In experiments on LiFe(PO4)(OH) (P-1), the density is 3.3 g/cm³ (tavorite). r2SCAN+U gives LiFe(PO4)(OH) in P-1 a density of 3.31 g/cm³ and an energy above competing phases of -22 meV/atom. DFT (r2SCAN) predicts that Y3C4S in #123 has a density of 4.72 g/cm³, a cohesive energy of 6.47 eV/atom and a states at Fermi level of 0.20 per eV per atom. DFT (PBE) predicts that Cs2Rh3Te4 in #69 has a density of 5.85 g/cm³, an energy above competing phases of 83 meV/atom, a cohesive energy of 3.62 eV/atom and a states at Fermi level of 0.35 per eV per atom. DFT (r2SCAN) gives GdBeSi in #194 a density of 5.99 g/cm³, an energy above competing phases of -47 meV/atom, a cohesive energy of 4.83 eV/atom and a states at Fermi level of 0.41 per eV per atom. DFT (PBE) predicts that Ni2FeSn in #225 has a density of 8.93 g/cm³, an energy above competing phases of 124 meV/atom, a cohesive energy of 4.45 eV/atom and a states at Fermi level of 0.67 per eV per atom. r2SCAN+rVV10 gives Cs2FeCrS4 in C2/m a density of 3.64 g/cm³, an energy above competing phases of 32 meV/atom and a cohesive energy of 3.96 eV/atom. When NiTiO3 (R-3) is measured, the density is 5.08 g/cm³. r2SCAN+U predicts that ilmenite nickel titanate in #148 has a density of 5.07 g/cm³ and an energy above competing phases of -7 meV/atom. r2SCAN+D4 gives BiSb3Te6 in #160 a density of 6.60 g/cm³ and an energy above competing phases of -2 meV/atom. r2SCAN+rVV10 gives FrIF in #14 a density of 5.93 g/cm³ and an energy above competing phases of 28 meV/atom. r2SCAN+U gives Cs3NiO2(O2) in #11 a density of 4.46 g/cm³, an energy above competing phases of 68 meV/atom and a states at Fermi level of 0.57 per eV per atom. DFT (r2SCAN) predicts that Mg6CoO8 in #225 has a density of 3.82 g/cm³, an energy above competing phases of -10 meV/atom and a cohesive energy of 5.13 eV/atom. DFT (r2SCAN) gives Li5Tm3Mg2N6 in C2 a density of 6.39 g/cm³ and an energy above competing phases of 69 meV/atom. DFT (r2SCAN) predicts that SrYCuCoO5 in #99 has a density of 5.76 g/cm³ and a cohesive energy of 5.48 eV/atom. Experimentally, Cs3MnBr5 (I4/mcm) has a density of 3.95 g/cm³ (Cs3CoCl5 type, X-ray density, X-ray powder diffraction). DFT (PBE) predicts that Cs3MnBr5 in #140 has a density of 3.70 g/cm³, an energy above competing phases of 0 meV/atom and a cohesive energy of 2.95 eV/atom. r2SCAN+D4 gives TiH2(BH4) in #50 a density of 2.18 g/cm³, an energy above competing phases of 174 meV/atom and a states at Fermi level of 0.22 per eV per atom. rev-vdW-DF2 gives NaZrS2 in #166 a density of 3.78 g/cm³ and a states at Fermi level of 0.378 per eV per atom. Experimentally, K2S (Fm-3m) has a cohesive energy of 2.89 eV per atom (heats of formation). Experimentally, K2S (phase not stated) has a density of 1.805 g/cm³ (287 K, cubic). DFT (r2SCAN) gives K2S (potassium sulfide) in #194 a density of 2.15 g/cm³, an energy above competing phases of 61 meV/atom and a cohesive energy of 2.75 eV/atom. DFT (PBE) gives Ti5Ga4 in #193 a density of 5.91 g/cm³, an energy above competing phases of 10 meV/atom, a cohesive energy of 4.54 eV/atom and a states at Fermi level of 1.22 per eV per atom. DFT (r2SCAN) predicts that LaIrGa in Pnma has a density of 10.65 g/cm³, a cohesive energy of 5.48 eV/atom and a states at Fermi level of 0.63 per eV per atom. DFT (r2SCAN) predicts that Th2GeO6 in C2/c has a density of 8.54 g/cm³, an energy above competing phases of 34 meV/atom and a cohesive energy of 7.02 eV/atom. DFT (r2SCAN) predicts that Sc5Mg3Rh2Cd2 in #216 has a density of 4.74 g/cm³, an energy above competing phases of 1 meV/atom, a cohesive energy of 3.67 eV/atom and a states at Fermi level of 0.69 per eV per atom. DFT (r2SCAN) predicts that Pa3Ni20B6 in Fm-3m has a density of 10.30 g/cm³, an energy above competing phases of 5 meV/atom, a cohesive energy of 5.54 eV/atom and a states at Fermi level of 0.61 per eV per atom. DFT (r2SCAN) predicts that Ca3NH in #156 has a density of 2.17 g/cm³, an energy above competing phases of 78 meV/atom, a cohesive energy of 3.36 eV/atom and a states at Fermi level of 0.16 per eV per atom. DFT (PBE) predicts that EuSiN2 in P21/c has a density of 6.30 g/cm³ and a cohesive energy of 5.41 eV/atom. Experimentally, ZrH2 (I4/mmm) has a density of 5.61 g/cm³ (fct) and a cohesive energy of 4.19 eV per atom. DFT (r2SCAN) predicts that ε-zirconium dihydride in #139 has a density of 5.64 g/cm³, a cohesive energy of 4.09 eV/atom and a states at Fermi level of 0.184 per eV per atom. DFT (r2SCAN) predicts that LaIrH6 in #166 has a density of 7.22 g/cm³, an energy above competing phases of -168 meV/atom and a cohesive energy of 3.64 eV/atom. DFT (r2SCAN) gives KMgBe3F9 in #174 a density of 2.40 g/cm³, an energy above competing phases of 45 meV/atom and a cohesive energy of 5.07 eV/atom. DFT (r2SCAN) gives HoPt2Si2 in #139 a density of 11.97 g/cm³, an energy above competing phases of 68 meV/atom and a states at Fermi level of 0.53 per eV per atom. DFT (r2SCAN) predicts that Ca2Ir2AsP in P21 has a density of 7.64 g/cm³, an energy above competing phases of 13 meV/atom, a cohesive energy of 5.11 eV/atom and a states at Fermi level of 0.20 per eV per atom. r2SCAN+rVV10 gives Be4OI6 in R3 a density of 4.04 g/cm³, an energy above competing phases of 139 meV/atom and a cohesive energy of 3.41 eV/atom. When Fe3Si (Fm-3m) is measured, the density is 7.191 g/cm³ (single crystal, 293 K). DFT (PBE) predicts that Fe3Si in Fm-3m has a density of 7.39 g/cm³, an energy above competing phases of -22 meV/atom, a cohesive energy of 5.14 eV/atom and a states at Fermi level of 0.69 per eV per atom. DFT (r2SCAN) predicts that UNiSi in #62 has a density of 10.71 g/cm³, an energy above competing phases of 34 meV/atom, a cohesive energy of 5.48 eV/atom and a states at Fermi level of 0.95 per eV per atom.